Relaxed structures from a DFT study of interstitial Si near the interface of SiO2 on Si3N4

They can include metastable forms and reference structures, such as a clean host or a free molecule. Learned potentials proposed many of the starting structures, and made any amorphous part.

A periodic cell (H11N81O75Si98), relaxed in r2SCAN:
265
Lattice="11.3 0 0 0 11.3 0 0.0291 0.0511 25.4063" pbc="T T T"
O 6.298 10.146 0.13
Si 6.867 8.626 0.233
N 1.788 6.466 0.322
Si 3.206 9.731 0.298
O 10.497 10.588 0.323
O 8.994 5.9 0.354
N 10.714 7.864 0.414
Si 9.624 2.249 0.68
O 4.991 5.927 0.777
N 4.179 8.365 0.804
O 11.075 2.946 0.928
N 1.665 9.266 0.861
Si 1.143 2.013 1.043
Si 6.122 4.801 1.065
N 3.768 11.148 1.077
N 8.292 3.094 1.276
Si 3.474 3.824 1.302
Si 5.502 10.912 1.273
Si 10.007 6.613 1.394
N 6.258 1.04 1.607
O 2.553 2.532 1.648
N 5.083 3.513 1.708
N 9.257 0.868 1.833
N 6.625 7.966 1.819
Si 1.522 6.124 1.943
Si 10.614 11.123 1.883
N 11.2 5.5 1.984
Si 7.766 1.595 2.067
N 0.665 0.885 2.213
N 2.713 4.956 2.317
N 7.108 5.281 2.415
Si 5.025 8.412 2.363
Si 1.297 9.183 2.559
Si 5.509 2.16 2.713
Si 8.034 3.892 2.788
N 5.197 10.052 2.791
Si 7.395 6.923 2.937
N 9.151 7.105 2.886
H 10.263 9.048 2.939
N 10.977 9.767 2.858
Si 3.747 11.016 2.871
N 1.473 7.534 3.057
N 7.066 2.55 3.401
Si 10.976 4.605 3.437
H 3.623 6.876 3.456
N 2.373 10.178 3.492
N 4.296 1.263 3.621
N 0.88 3.42 3.729
N 9.49 3.831 3.721
N 4.403 7.475 3.677
Si 0.701 1.691 3.826
Si 2.385 4.235 3.834
H 9.694 1.757 4.092
N 10.48 1.267 4.487
Si 9.661 6.713 4.525
N 11.163 5.983 4.627
N 6.828 7.359 4.569
N 2.426 5.663 4.715
Si 1.341 6.907 4.705
N 1.949 1.125 4.897
N 3.431 3.51 4.983
Si 3.509 1.847 5.095
N 8.453 5.54 5.108
Si 5.247 7.187 5.144
Si 1.895 10.695 5.086
H 7.387 2.473 5.176
Si 9.031 4 5.444
N 0.362 10.375 5.724
Si 10.338 0.286 5.822
N 9.259 7.777 5.831
N 8.026 2.716 5.944
Si 3.309 4.973 5.947
Si 7.788 6.824 5.914
N 4.87 5.645 6.021
H 5.608 10.721 6.107
N 1.841 7.687 6.195
N 3.083 10.115 6.204
H 10.884 4.94 6.348
N 8.942 10.698 6.291
N 5.075 8.268 6.53
N 10.188 4.262 6.64
N 4.156 1.485 6.671
Si 3.359 8.492 6.765
Si 4.383 11.066 6.826
Si 9.294 9.08 6.88
N 10.829 0.818 7.349
N 2.271 5.156 7.344
Si 5.779 5.241 7.443
N 7.002 6.527 7.39
Si 0.409 10.6 7.45
Si 7.433 2.47 7.528
N 6.017 3.495 7.677
Si 1.811 6.768 7.717
N 7.696 9.155 7.729
Si 6.337 8.118 7.837
Si 7.983 10.889 7.752
N 6.766 0.844 7.909
N 10.739 9.25 7.946
Si 4.624 2.478 8.076
Si 10.259 3.757 8.233
N 0.61 3.137 8.26
N 3.182 7.64 8.283
N 1.669 0.133 8.36
Si 0.576 1.471 8.481
N 8.898 2.705 8.466
N 4.354 10.633 8.513
Si 1.948 4.081 8.62
N 3.261 3.119 8.868
N 4.899 5.522 8.866
N 0.517 6.845 8.883
Si 5.64 0.287 9.209
N 8.872 11.186 9.188
Si 0.177 8.487 9.266
Si 4.31 7.01 9.433
Si 2.783 10.559 9.371
N 5.652 8.11 9.455
Si 9.348 1.498 9.587
N 10.219 4.769 9.625
H 5.266 4.963 9.629
N 4.933 1.717 9.711
N 1.688 9.264 9.766
N 11.012 1.379 9.983
H 9.373 4.717 10.174
N 1.732 4.835 10.177
Si 0.232 5.686 10.219
N 6.479 10.618 10.294
Si 3.545 2.502 10.453
Si 8.048 11.187 10.682
Si 5.953 9.082 10.836
N 10.841 8.672 10.87
N 8.369 1.607 10.98
N 3.854 6.563 11.03
H 8.796 6.97 10.988
N 2.186 1.646 11.166
Si 0.515 1.163 11.427
Si 2.95 5.108 11.361
Si 1.115 9.193 11.389
Si 2.748 0.074 11.584
N 3.863 3.678 11.669
N 11.165 6.255 11.843
Si 9.923 7.508 11.764
O 7.145 8.731 11.912
N 4.566 9.136 11.903
N 1.125 10.816 12.043
N 8.785 10.789 12.206
Si 3.76 7.676 12.331
N 2.017 8.071 12.392
Si 9.036 1.214 12.491
N 10.692 1.71 12.642
O 2.239 5.471 12.789
O 3.62 0.081 12.949
Si 1.145 6.663 12.942
O 5.727 4.782 12.997
Si 7.589 9.904 13.016
N 6.262 11.047 13.028
Si 4.622 3.596 13.247
Si 4.769 10.269 13.232
N 9.527 8.145 13.287
O 5.46 2.253 13.514
H 10.19 8.935 13.534
O 8.075 1.682 13.717
N 4.64 7.091 13.776
Si 6.547 1.161 13.944
Si 5.996 6.007 13.998
O 7.445 6.758 14.017
Si 0.419 10.366 14.028
O 1.252 3.075 14.14
Si 0.098 1.956 14.171
O 0.843 6.944 14.521
O 0.8 0.564 14.585
O 3.652 3.746 14.588
Si 8.436 7.943 14.572
N 7.597 9.447 14.686
O 1.652 9.517 14.739
N 4.828 9.64 14.848
Si 4.505 8.001 15.245
O 10.304 2.384 15.262
Si 2.291 3.279 15.381
O 6.093 5.208 15.418
O 6.39 0.578 15.464
Si 1.551 8.082 15.475
Si 6.294 10.237 15.613
O 3.065 7.672 15.874
O 9.22 7.786 15.973
O 2.447 1.842 16.177
O 5.641 7.506 16.331
O 1.55 4.334 16.435
Si 10.28 2.05 16.839
O 10.504 5.742 16.833
Si 6.312 6.069 16.765
O 0.813 8.25 16.899
O 0.098 0.955 17.219
O 8.772 1.619 17.15
Si 9.346 6.793 17.239
O 6.143 10.006 17.221
Si 1.71 0.895 17.329
O 7.834 6.174 17.318
Si 0.263 4.665 17.42
O 1.984 10.581 17.511
O 10.672 3.35 17.689
O 5.491 5.271 17.868
Si 1.22 9.264 18.114
O 4.688 2.867 18.341
Si 7.981 1.837 18.532
O 7.284 3.303 18.583
Si 5.835 10.819 18.595
O 4.385 0.223 18.724
O 6.845 0.745 18.679
O 2.268 1.63 18.672
O 9.714 7.495 18.67
O 11.095 9.724 18.746
Si 5.81 3.968 18.757
O 0.674 5.183 18.886
Si 3.829 1.705 19.085
O 2.091 8.402 19.207
Si 9.988 8.847 19.544
O 9.058 1.517 19.689
O 8.557 9.563 19.755
O 6.03 9.878 19.908
O 5.734 4.586 20.242
O 3.831 6.552 20.218
Si 0.749 4.998 20.492
Si 2.509 7.474 20.488
O 3.925 2.145 20.638
O 1.831 3.817 20.716
Si 7.366 9.852 20.833
O 1.319 6.455 20.971
Si 4.824 5.606 21.108
O 10.604 8.749 21.055
Si 8.97 1.003 21.221
O 10.65 4.558 21.256
Si 3.123 3.248 21.502
O 7.67 11.334 21.471
O 10.242 0.076 21.59
O 2.9 8.469 21.719
O 8.947 2.421 22.012
O 3.961 4.55 21.996
O 5.781 6.538 21.989
O 7.253 8.722 21.992
Si 10.838 9.972 22.126
Si 10.036 3.562 22.428
O 1.118 10.275 22.358
O 2.646 2.437 22.792
Si 6.806 7.415 22.867
O 11.27 2.677 22.965
Si 2.188 9.215 22.952
O 8.092 6.503 23.267
O 10.124 9.48 23.488
Si 1.39 2.92 23.657
O 9.33 4.338 23.67
O 1.438 4.603 23.732
O 1.269 8.151 23.772
O 3.667 6.548 23.987
O 3.217 9.834 24.054
Si 8.327 5.369 24.417
N 6.104 7.792 24.385
Si 2.532 5.496 24.553
H 9.531 1.806 24.717
O 1.477 1.863 24.887
O 6.914 4.769 24.998
Si 4.694 7.169 25.118
Si 9.956 9.271 25.076
O 3.354 4.234 25.16
O 8.438 8.885 25.342
Si 1.069 7.987 25.362

A periodic cell (H11N81O75Si98, charge +3, net moment 1 μB), relaxed in r2SCAN:
265
Lattice="11.3 0 0 0 11.3 0 0.0291 0.0511 25.4063" pbc="T T T"
O 6.283 10.145 0.062
Si 6.88 8.625 0.199
N 1.793 6.467 0.309
Si 3.195 9.669 0.251
O 10.525 10.605 0.304
O 8.983 5.91 0.367
N 10.716 7.876 0.406
Si 9.634 2.278 0.654
N 4.178 8.335 0.748
O 5.003 5.938 0.782
O 11.088 2.968 0.92
N 1.671 9.261 0.852
Si 1.15 2.034 1.038
Si 6.134 4.807 1.06
N 3.798 11.102 1.088
Si 5.553 10.967 1.187
N 8.309 3.12 1.285
Si 3.48 3.836 1.305
Si 10.005 6.632 1.386
N 6.283 1.058 1.617
O 2.574 2.528 1.656
N 5.092 3.524 1.715
N 9.27 0.885 1.808
N 6.619 8.004 1.818
Si 1.525 6.137 1.93
Si 10.624 11.141 1.86
N 11.201 5.527 1.987
Si 7.801 1.625 2.071
N 0.681 0.899 2.206
N 2.716 4.971 2.315
Si 4.99 8.341 2.286
N 7.102 5.305 2.421
Si 1.287 9.191 2.545
N 5.098 10.06 2.641
Si 5.532 2.191 2.719
Si 8.041 3.924 2.79
N 10.978 9.784 2.84
Si 7.395 6.946 2.935
N 9.146 7.133 2.885
H 10.261 9.069 2.919
Si 3.694 11.098 2.89
N 1.482 7.551 3.06
N 7.084 2.565 3.409
Si 10.979 4.634 3.434
H 3.545 6.987 3.5
N 2.367 10.202 3.486
N 4.312 1.278 3.623
N 0.879 3.445 3.728
N 9.493 3.866 3.729
N 4.392 7.51 3.667
Si 0.693 1.72 3.805
Si 2.381 4.267 3.829
H 9.713 1.886 4.083
N 10.456 1.307 4.442
Si 9.649 6.734 4.517
N 11.15 6.008 4.635
N 6.816 7.41 4.567
N 2.408 5.689 4.722
Si 1.324 6.931 4.711
N 1.946 1.153 4.879
N 3.438 3.547 4.972
Si 3.497 1.89 5.082
N 8.424 5.566 5.106
Si 5.234 7.23 5.14
Si 1.862 10.728 5.073
H 7.438 2.465 5.178
Si 9.038 4.039 5.444
N 0.307 10.421 5.665
Si 10.274 0.326 5.764
N 9.26 7.786 5.843
N 8.084 2.712 5.943
Si 3.297 5.006 5.948
Si 7.777 6.861 5.907
N 4.852 5.698 6.016
N 1.837 7.704 6.213
N 3.042 10.142 6.203
H 5.529 10.714 6.318
N 8.923 10.673 6.253
H 10.846 5.016 6.384
N 5.051 8.306 6.545
N 4.151 1.55 6.653
N 10.165 4.317 6.663
Si 3.332 8.527 6.786
Si 9.302 9.077 6.891
Si 4.252 11.137 6.888
N 10.698 0.852 7.323
N 2.279 5.168 7.376
Si 5.789 5.305 7.416
N 6.998 6.586 7.392
Si 0.339 10.644 7.369
Si 7.467 2.519 7.515
N 6.053 3.567 7.604
Si 1.82 6.793 7.741
Si 8.003 10.902 7.703
N 6.812 0.859 7.841
Si 6.316 8.162 7.831
N 7.686 9.186 7.762
Si 4.644 2.6 8.011
N 10.748 9.296 7.965
N 1.614 0.218 8.132
N 0.576 3.158 8.293
Si 10.245 3.811 8.254
N 3.162 7.698 8.322
Si 0.502 1.495 8.417
N 8.896 2.735 8.522
Si 1.954 4.064 8.64
N 4.222 10.832 8.626
N 3.275 3.098 8.892
N 4.929 5.579 8.855
N 0.585 6.954 8.957
Si 5.652 0.388 9.053
N 8.808 11.189 9.213
Si 0.241 8.608 9.308
Si 4.289 7.038 9.443
Si 2.581 10.972 9.408
N 5.605 8.216 9.471
Si 9.371 1.505 9.613
N 5.124 1.867 9.611
N 10.229 4.845 9.617
H 5.318 5.03 9.615
N 1.707 9.552 9.872
N 11.05 1.262 9.988
H 9.34 4.945 10.086
N 1.72 4.83 10.182
Si 0.254 5.739 10.222
Si 3.597 2.288 10.428
N 6.322 10.849 10.474
N 2.404 0.999 10.636
Si 8.089 11.191 10.721
N 10.908 8.708 10.904
Si 5.839 9.132 10.879
N 8.402 1.596 11.047
N 3.883 6.509 11.043
H 8.803 7.066 11.039
Si 0.647 0.873 11.384
Si 2.948 5.02 11.361
Si 1.186 9.225 11.476
Si 5.489 0.75 11.677
N 3.714 3.47 11.729
Si 9.98 7.553 11.77
N 11.169 6.267 11.855
O 7.094 8.812 11.878
N 4.501 9.189 11.999
N 0.969 10.695 12.288
N 8.721 10.792 12.274
Si 3.758 7.617 12.353
N 2.045 8.019 12.414
Si 9.116 1.206 12.553
N 10.796 1.624 12.621
O 2.257 5.424 12.79
O 5.631 4.731 12.94
Si 1.157 6.61 12.95
Si 7.561 9.867 13.06
N 6.106 11.113 13.104
Si 4.552 3.547 13.305
N 9.554 8.224 13.304
Si 4.572 10.182 13.462
H 10.213 8.949 13.58
O 3.256 11.098 13.619
O 5.5 2.271 13.743
O 8.095 1.617 13.783
N 4.67 7.044 13.774
Si 1.661 10.74 13.845
Si 6.034 5.95 13.93
O 7.466 6.76 13.865
Si 6.591 1.187 14.193
Si 0.138 1.921 14.17
O 1.267 3.062 14.175
O 0.808 6.874 14.518
Si 8.432 7.896 14.561
O 0.874 0.558 14.652
O 3.636 3.743 14.653
O 1.476 9.402 14.688
N 7.572 9.412 14.701
N 4.881 9.511 14.986
O 10.3 2.267 15.235
O 6.251 5.145 15.325
Si 4.514 7.862 15.293
Si 2.272 3.271 15.454
Si 1.5 7.999 15.486
O 6.427 0.451 15.602
O 3.031 7.607 15.832
Si 6.317 10.102 15.764
O 9.152 7.718 15.973
O 2.447 1.837 16.242
O 5.651 7.36 16.346
O 1.538 4.335 16.472
Si 6.358 5.927 16.742
Si 10.263 2.002 16.836
O 10.517 5.75 16.841
O 0.797 8.212 16.904
O 8.758 1.55 17.139
O 0.094 0.94 17.252
Si 9.331 6.752 17.273
O 6.176 9.86 17.346
Si 1.699 0.867 17.382
Si 0.236 4.646 17.448
O 7.843 6.079 17.357
O 1.978 10.544 17.465
O 10.617 3.34 17.633
O 5.463 5.086 17.736
Si 1.218 9.239 18.115
O 4.685 2.749 18.356
Si 7.98 1.765 18.538
O 7.275 3.223 18.569
O 6.849 0.664 18.684
O 2.264 1.545 18.74
Si 5.796 3.868 18.738
O 9.689 7.496 18.672
O 11.095 9.706 18.734
Si 5.838 10.74 18.694
O 4.38 0.126 18.777
O 0.637 5.131 18.917
Si 3.83 1.615 19.141
O 2.101 8.381 19.192
Si 9.987 8.844 19.551
O 9.064 1.479 19.689
O 8.562 9.568 19.77
O 6.033 9.835 20.017
O 5.739 4.585 20.174
O 3.855 6.544 20.198
Si 0.766 4.974 20.523
Si 2.53 7.456 20.477
O 3.947 2.097 20.674
O 1.857 3.796 20.732
Si 7.403 9.84 20.889
O 1.346 6.437 20.969
Si 4.851 5.591 21.076
O 10.62 8.744 21.052
Si 8.986 0.998 21.233
O 10.675 4.551 21.301
Si 3.155 3.228 21.513
O 7.693 11.326 21.511
O 10.264 0.078 21.59
O 2.921 8.462 21.701
O 8.96 2.421 22.012
O 4.006 4.532 21.978
O 5.819 6.519 21.959
O 7.329 8.701 22.037
Si 10.853 9.973 22.116
O 1.133 10.278 22.343
Si 10.055 3.542 22.451
O 2.681 2.433 22.816
Si 6.848 7.376 22.847
Si 2.199 9.215 22.917
O 11.283 2.64 22.979
O 8.121 6.461 23.265
O 10.138 9.477 23.48
Si 1.405 2.899 23.652
O 9.361 4.301 23.719
O 1.44 4.584 23.734
O 1.292 8.154 23.758
O 3.675 6.522 23.959
O 3.228 9.847 24.032
Si 8.346 5.344 24.424
N 6.134 7.762 24.37
Si 2.532 5.484 24.539
H 9.529 1.824 24.7
O 1.504 1.85 24.897
O 6.921 4.759 25.004
Si 4.716 7.13 25.066
Si 9.969 9.291 25.062
O 3.367 4.239 25.166
Si 1.062 7.977 25.338
O 8.45 8.926 25.372

A periodic cell (H11N81O75Si98, charge +4), relaxed in r2SCAN:
265
Lattice="11.3 0 0 0 11.3 0 0.0291 0.0511 25.4063" pbc="T T T"
O 6.281 10.139 0.099
Si 6.889 8.635 0.213
Si 3.21 9.737 0.25
N 1.808 6.468 0.307
O 10.553 10.593 0.296
O 8.981 5.903 0.38
N 10.728 7.874 0.408
Si 9.645 2.259 0.628
O 4.994 5.952 0.806
N 4.179 8.368 0.776
O 11.081 2.966 0.932
N 1.691 9.253 0.856
Si 1.152 2.033 1.032
Si 6.113 4.807 1.055
N 3.771 11.149 1.067
N 8.306 3.087 1.242
Si 5.508 10.931 1.228
Si 3.48 3.833 1.301
Si 10.018 6.626 1.374
N 6.262 1.045 1.593
O 2.553 2.549 1.67
N 5.088 3.522 1.718
N 9.273 0.867 1.805
N 6.627 7.994 1.832
Si 10.636 11.132 1.845
Si 1.545 6.142 1.925
Si 7.782 1.59 2.026
N 11.217 5.534 1.984
N 0.673 0.903 2.209
N 2.732 4.978 2.321
Si 5.012 8.409 2.336
N 7.106 5.279 2.416
Si 1.308 9.191 2.547
Si 5.527 2.171 2.702
Si 8.039 3.885 2.736
N 5.171 10.063 2.744
N 10.991 9.78 2.837
Si 7.403 6.912 2.91
N 9.149 7.097 2.908
H 10.273 9.065 2.909
Si 3.736 11.056 2.86
N 1.495 7.552 3.057
N 7.095 2.542 3.382
Si 10.986 4.641 3.419
H 3.654 6.863 3.449
N 2.376 10.202 3.483
N 4.303 1.278 3.611
N 0.875 3.454 3.737
N 9.478 3.895 3.695
N 4.415 7.489 3.677
Si 0.694 1.726 3.798
Si 2.387 4.263 3.825
H 9.671 1.644 3.902
N 10.453 1.334 4.455
Si 9.683 6.749 4.536
N 11.172 6.01 4.641
N 6.851 7.269 4.59
N 2.424 5.685 4.725
Si 1.351 6.935 4.7
N 1.937 1.158 4.884
N 3.434 3.539 4.979
Si 3.505 1.877 5.062
Si 5.238 7.173 5.143
Si 1.87 10.731 5.058
H 7.42 2.417 5.158
N 8.526 5.542 5.256
Si 9.055 3.934 5.392
N 0.314 10.415 5.661
Si 10.28 0.321 5.755
N 8.062 2.671 5.928
N 9.263 7.804 5.852
Si 3.292 4.988 5.952
N 4.85 5.68 6.04
Si 7.81 6.854 5.97
N 1.845 7.71 6.205
N 3.051 10.148 6.199
H 10.924 4.899 6.291
N 8.925 10.681 6.26
H 5.534 10.68 6.351
N 5.066 8.272 6.537
N 4.158 1.545 6.644
N 10.22 4.23 6.602
Si 3.335 8.536 6.766
Si 9.313 9.096 6.907
Si 4.257 11.14 6.897
N 10.711 0.862 7.303
N 2.269 5.175 7.374
Si 5.789 5.295 7.444
N 7.001 6.582 7.43
Si 0.354 10.65 7.36
Si 7.45 2.509 7.51
N 6.049 3.565 7.602
Si 1.821 6.806 7.732
Si 8.002 10.912 7.713
N 6.805 0.859 7.847
N 7.694 9.19 7.77
Si 6.329 8.163 7.861
Si 4.63 2.596 8.005
N 10.755 9.311 7.966
N 1.617 0.228 8.133
Si 10.222 3.824 8.249
N 0.551 3.18 8.28
N 3.177 7.706 8.308
Si 0.499 1.499 8.41
N 8.885 2.749 8.509
Si 1.95 4.082 8.643
N 4.219 10.837 8.635
N 3.254 3.096 8.88
N 4.92 5.578 8.871
N 0.595 6.971 8.95
Si 5.646 0.397 9.07
N 8.81 11.209 9.217
Si 0.247 8.623 9.312
Si 2.582 10.982 9.414
Si 4.289 7.043 9.456
N 5.605 8.222 9.48
Si 9.364 1.526 9.62
N 5.113 1.882 9.599
N 10.203 4.9 9.57
H 5.292 5.024 9.636
N 1.713 9.555 9.869
N 11.053 1.295 9.979
H 9.323 4.973 10.063
N 1.698 4.831 10.181
Si 0.244 5.763 10.214
Si 3.594 2.295 10.429
N 6.32 10.859 10.48
N 2.395 1.011 10.633
Si 8.081 11.213 10.729
N 10.908 8.721 10.901
Si 5.841 9.141 10.893
N 8.404 1.618 11.048
N 3.864 6.516 11.044
H 8.795 7.088 11.02
Si 0.644 0.888 11.39
Si 2.932 5.023 11.367
Si 1.186 9.234 11.48
Si 5.45 0.731 11.711
N 3.705 3.48 11.722
N 11.154 6.28 11.843
Si 9.965 7.572 11.766
O 7.102 8.82 11.875
N 4.499 9.191 12.004
N 0.97 10.707 12.282
N 8.718 10.812 12.275
Si 3.752 7.621 12.362
N 2.037 8.022 12.409
Si 9.114 1.224 12.56
N 10.797 1.641 12.617
O 2.235 5.427 12.788
O 5.624 4.738 12.936
Si 1.141 6.618 12.951
Si 7.579 9.863 13.067
N 6.102 11.112 13.11
Si 4.548 3.554 13.303
N 9.527 8.249 13.294
Si 4.569 10.177 13.479
H 10.201 8.954 13.586
O 3.254 11.099 13.617
O 5.496 2.262 13.701
O 8.088 1.629 13.784
N 4.66 7.046 13.775
Si 1.658 10.747 13.848
Si 6.027 5.953 13.935
O 7.456 6.768 13.863
Si 6.588 1.191 14.198
Si 0.137 1.934 14.174
O 1.27 3.069 14.175
O 0.786 6.888 14.512
O 0.866 0.565 14.645
Si 8.421 7.898 14.569
O 3.639 3.739 14.65
O 1.47 9.404 14.678
N 7.566 9.419 14.708
N 4.875 9.509 14.998
O 10.293 2.274 15.232
O 6.244 5.143 15.324
Si 4.504 7.859 15.303
Si 2.273 3.272 15.46
Si 1.487 8.005 15.489
O 6.415 0.458 15.604
O 3.016 7.604 15.825
Si 6.311 10.107 15.776
O 9.16 7.718 15.966
O 2.445 1.836 16.238
O 5.646 7.357 16.345
O 1.541 4.339 16.473
Si 6.357 5.924 16.745
Si 10.258 2.008 16.836
O 10.522 5.755 16.838
O 0.785 8.223 16.903
O 8.752 1.559 17.138
O 0.091 0.945 17.244
O 7.846 6.082 17.346
Si 9.335 6.753 17.272
Si 1.695 0.872 17.385
O 6.169 9.863 17.353
Si 0.238 4.65 17.45
O 1.972 10.548 17.464
O 10.618 3.345 17.631
O 5.464 5.088 17.742
Si 1.209 9.247 18.118
O 4.683 2.754 18.357
Si 7.977 1.769 18.542
O 7.274 3.227 18.578
O 6.847 0.667 18.685
O 2.259 1.554 18.739
Si 5.794 3.87 18.746
O 9.686 7.501 18.669
O 11.086 9.715 18.735
Si 5.831 10.746 18.703
O 4.373 0.131 18.78
O 0.636 5.137 18.919
Si 3.826 1.622 19.143
O 2.093 8.384 19.188
Si 9.981 8.848 19.552
O 9.064 1.478 19.689
O 8.554 9.564 19.782
O 6.025 9.84 20.025
O 5.734 4.59 20.182
O 3.854 6.552 20.198
Si 0.762 4.982 20.525
Si 2.526 7.461 20.473
O 3.944 2.107 20.675
O 1.847 3.8 20.739
Si 7.395 9.847 20.896
O 1.345 6.443 20.971
Si 4.844 5.597 21.08
O 10.622 8.747 21.051
Si 8.981 1.002 21.234
O 10.668 4.564 21.304
Si 3.151 3.235 21.513
O 7.688 11.333 21.515
O 10.259 0.083 21.598
O 2.919 8.469 21.697
O 8.955 2.427 22.011
O 3.995 4.544 21.985
O 5.811 6.523 21.973
O 7.314 8.714 22.054
Si 10.851 9.976 22.111
Si 10.047 3.55 22.445
O 1.128 10.283 22.352
O 2.68 2.438 22.817
Si 6.836 7.387 22.853
Si 2.202 9.222 22.913
O 11.275 2.652 22.983
O 8.113 6.48 23.287
O 10.13 9.47 23.475
Si 1.402 2.904 23.645
O 9.35 4.303 23.722
O 1.443 4.59 23.74
O 1.292 8.157 23.755
O 3.686 6.537 23.972
O 3.232 9.845 24.028
Si 8.339 5.345 24.426
N 6.136 7.765 24.396
Si 2.545 5.484 24.529
H 9.565 1.783 24.682
O 1.496 1.857 24.894
O 6.912 4.768 25.01
Si 4.707 7.149 25.095
Si 9.975 9.283 25.053
O 3.38 4.243 25.164
Si 1.077 7.974 25.33
O 8.463 8.927 25.402
